formula, space group, theory, calculated band gap [eV]
GaCl2I, C2/m, GW (G0W0@PBE), 5.3